Simulation summary

- fluorinated monoclinic HfO2(-111), with 18.3 F per nm², reaction Hf* + 4 F* + TMEDA(g) → Hf vacancy + HfF4(TMEDA)(g) (TMEDA = tetramethylethylenediamine) at a top Hf atom (originally bonded to 6 F; already out on the surface, 6.3 Å from its lattice site), in a rebuilt form of the surface, 1.31 nm² cell: r2SCAN+rVV10 (remark: not checked against measurements; the surface has many rebuilt forms, and lower ones may exist; the surface is metastable, as it has a lower form) overall reaction energy per atom removed 0.43 eV
- solid ScF₃ [Pm-3m], etch reaction ScF3(s) + 3 Htfac(g) → Sc(tfac)3(g) + 3 HF(g) (tfac = trifluoroacetylacetonate): r2SCAN+rVV10 overall reaction energy per atom removed 2.33 eV
- LaCl₃(101̄0), reaction La* + 3 Cl* + 3 H2O(g) → La vacancy + La(OH)3(g) + 3 HCl(g) at a top La atom (originally bonded to 8 Cl), 1.96 nm² cell: r2SCAN+rVV10 (remark: this method missed its lab check on which materials etch) overall reaction energy per atom removed 6.98 eV
- fivefold site on the (011̄2) surface of CrF₃, reaction Cr* + 3 F* + Al(CH3)3(g) → Cr vacancy + CrF2(CH3)(g) + AlF(CH3)2(g) at a top Cr atom (originally bonded to 5 F), 1.27 nm² cell: HSE06-D3(BJ)//r2SCAN+rVV10 (remark: r2SCAN+rVV10 missed its lab check on which materials etch; includes a rearrangement of the surface) overall reaction energy per atom removed 5.22 eV
- solid SnF₄ [I4/mmm], etch reaction SnF4(s) + THF(g) → SnF4(THF)(g): rev-vdW-DF2//r2SCAN+rVV10 (remark: only r2SCAN+rVV10 has a lab check's verdict) overall reaction energy per atom removed 0.49 eV
- solid InF₃ [R-3c], etch reaction InF3(s) + H2O(g) → InF2(OH)(g) + HF(g): r2SCAN+rVV10 overall reaction energy per atom removed 3.91 eV
- LiF(100), reaction Li* + F* + CH3COOH(g) → Li vacancy + Li(CH3COO)(g) + HF(g) at a top Li atom (originally bonded to 5 F), 1.18 nm² cell: RPBE//r2SCAN+rVV10 (remark: r2SCAN+rVV10 missed its lab check on which materials etch) overall reaction energy per atom removed 2.94 eV
- fluorinated MgO(111), with 13.1 F per nm², reaction Mg* + 2 F* + 2 SiCl4(g) → Mg vacancy + MgCl2(g) + 2 SiFCl3(g) at a top Mg atom (originally bonded to 3 O and 3 F), 1.22 nm² cell: ωB97M-V//r2SCAN+rVV10 (remark: r2SCAN+rVV10 missed its lab check on which materials etch) overall reaction energy per atom removed 5.50 eV
- NiCl₂(101̄4), reaction Ni* + 2 Cl* + 2 CH3COOH(g) → Ni vacancy + Ni(CH3COO)2(g) + 2 HCl(g) at a top Ni atom (originally bonded to 5 Cl), 1.44 nm² cell: HSE06-D3(BJ)//r2SCAN+rVV10 (remark: r2SCAN+rVV10 missed its lab check on which materials etch; a structure isn't fully relaxed; another spin state is close in energy) overall reaction energy per atom removed 3.71 eV
- ZrF₄(1̄11) in the β phase, reaction Zr* + 4 F* + 4 CH3OH(g) → Zr vacancy + Zr(OCH3)4(g) + 4 HF(g) at a top Zr atom (originally bonded to 6 F), 1.80 nm² cell: HSE06-D3(BJ)//r2SCAN+rVV10 (remark: r2SCAN+rVV10 missed its lab check on which materials etch) overall reaction energy per atom removed 4.15 eV
- solid AlF₃ [R-3c], etch reaction AlF3(s) + 2 N2H4(g) → AlF3(N2H4)2(g): r2SCAN+rVV10 overall reaction energy per atom removed 0.40 eV
- fivefold site on the (011̄2) surface of FeF₃, reaction Fe* + 3 F* + SiBr4(g) → Fe vacancy + FeF2Br(g) + SiFBr3(g) at a top Fe atom (originally bonded to 5 F), 1.33 nm² cell: ωB97M-V//r2SCAN+rVV10 (remark: r2SCAN+rVV10 missed its lab check on which materials etch) overall reaction energy per atom removed 4.00 eV